Calculated properties

| Crystal | Functional | Remark | Thermochemical reaction threshold ΔE(0 K) [eV] |
|---|---|---|---|
| gas-phase ion-pair formation e⁻ + YCl2(NMe2) → YCl(NMe2)⁺ + Cl⁻ + e⁻ | CCSD(T)//ωB97X-D3(BJ) | not checked against measurements | 7.65 |
| gas-phase dissociative electron attachment e⁻ + YCl2(NEt2) → YCl2 + NEt2⁻ | B2GP-PLYP-D3(BJ)//ωB97X-D3(BJ) | not checked against measurements | 3.18 |
| gas-phase dissociative electron attachment e⁻ + SbH(iPr)2 → Sb(iPr)2 + H⁻ | ωB97M-V//ωB97X-D3(BJ) | not checked against measurements | 2.06 |
| ionizing electron–Cr(C2H4)(CO)5 collision in the gas phase that yields the Cr(CO)5 cation, a neutral C2H4 fragment and 2 free electrons | ωB97M-V//ωB97X-D3(BJ) | not checked against measurements; far from the other functionals; the double hybrid and the other functionals disagree; a ground state's spin is unsure | 8.56 |